First-principles data

formula & system & method & remark & Bader charge of Si (ground state) [e] & Bader charge of Si (with the core hole, counting its charge) [e] \\
\hline
(0001) face of low quartz (α-SiO$_2$), terminated by geminal silanols at 9.7 per nm² & surface Si atom (bonded to 3 O, and to F of the adsorbate; 1.1 Å below the adsorbate-free surface's top heavy atom) beside reacted F2 (split into FHO (with OH from the slab, with no bond to the surface) and F (on Si)), θ = 0.70 nm⁻² & r2SCAN on r2SCAN+rVV10 geometries & other products may be lower & 3.23 & 3.52 \\